{"compound": "phosphorus trioxide", "space_group": "Fdd2", "method": "r2SCAN meta-GGA", "lowest optical phonon frequency at Γ (imaginary shown as negative) [cm^-1]": 47.83, "direction-averaged optical dielectric constant": 2.781, "long-wavelength refractive index n∞ averaged over polarisation directions": 1.668}
{"compound": "Sn₂Cu₂Sr", "space_group": "C2/m", "method": "WC", "ΔEf [eV/atom]": -0.37}
{"compound": "AgBaPO₄", "space_group": "I4̄", "method": "r2SCAN meta-GGA", "theoretical density [g/cm3]": 4.278, "average nearest-neighbor distance [Å]": 1.808, "unit-cell edge length a [Å]": 5.872, "lattice parameter c [Å]": 7.658, "average nearest-neighbor distance at the 4-coordinate Ba site [Å]": 2.603}
{"compound": "CuNa₂RbO₂", "space_group": "I4/mmm", "method": "DFT (PBEsol)", "remark": "doubtful", "hole effective mass mh* harmonically averaged over directions [m_0]": 2.545}
{"compound": "SnZnCs₂", "space_group": "Cmcm", "method": "HISS", "average electron effective mass [m_0]": 0.63}
{"compound": "TaNbRh2In", "space_group": "Cmcm", "method": "HSE06 hybrid DFT", "atomic volume [Å³ per atom]": 16.8}
{"compound": "Pt2AgGa", "space_group": "I4/mmm", "method": "PET-OMat-S (machine-learned potential)", "remark": "doubtful: the cell is unstable against strain in DFT", "elastic stiffness c11 [GPa]": 167.3, "elastic stiffness c12 [GPa]": 193.1, "elastic stiffness c13 [GPa]": 145.2, "elastic stiffness c33 [GPa]": 205.2, "elastic stiffness c44 [GPa]": 44.59}
{"compound": "CrWSi₂C₄", "space_group": "P3m1", "method": "DFT (PBEsol)", "atomic volume [Å³ per atom]": 10.9}
{"compound": "Na2SrI4", "space_group": "C2/m", "method": "PET-OMat-S+D3(BJ) (machine-learned potential)", "ΔEf [eV/atom]": -1.71}
{"compound": "Cd₄MgSe₃Te₂", "space_group": "R3m", "method": "AM05", "average electron effective mass [m_0]": 0.08}
{"compound": "ditungsten boride", "space_group": "I4/mcm", "system": "+1.5% (110) biaxial strain, out-of-plane dimension fixed", "method": "optB88-vdW", "calculated bandgap energy [eV]": 0.00, "experiment": "unstrained W2B (I4/mcm): band gap 0 eV (a metal, no gap)"}
{"compound": "Mg₂Pb₂STe₂Se", "space_group": "Amm2", "method": "PET-OMat-S (machine-learned potential)", "remark": "without LO-TO splitting", "top zone-centre optical mode [cm^-1]": 274}
{"compound": "AlV₃Nb₂", "space_group": "R3̄m", "method": "r²SCAN+D3(BJ)", "DOS within ~0.4 eV of EF [states/eV per atom]": 1.021}
{"compound": "Ti₂MoHfN₄", "space_group": "Pmm2", "method": "HSE06 hybrid DFT", "calculated bandgap energy [eV]": 0.00}
{"compound": "hcp manganese", "space_group": "P6₃/mmc", "method": "DFT (PBEsol)", "DOS within ~0.2 eV of EF [states/eV per atom]": 1.373, "average vF [10⁵ m/s]": 3.205, "G_Hill [GPa]": 131.0, "polycrystalline Young's modulus (Hill) [GPa]": 344.6, "elastic stiffness c11 [GPa]": 489.4, "elastic stiffness c12 [GPa]": 263.1, "experiment": "Mn (I-43m): shear modulus 76.49 GPa, Young's modulus 191 GPa (293 K, annealed)"}
{"compound": "Mg₄GeSe₅", "space_group": "I4/m", "system": "+1.5% (001) biaxial strain, out-of-plane dimension fixed", "method": "TPSS", "calculated min. direct gap [eV]": 1.556}